Task: estimate the rev-vdW-DF2 result for the conversion of adsorbed RhF$_6$ and adsorbed silicon into adsorbed RhF$_5$ and adsorbed SiF on Rh(111).
Answer: breaking Rh-F bond distance at the TS 1.93 angstrom, TS F···Si distance (bond formation) 2.71 angstrom, modulus of the imaginary harmonic frequency of the transition structure on a rigid slab 65 cm-1, net QTAIM charge on the adsorbate in the transition state -0.49 e and ZPE correction to E$_a$,fwd -0.01 eV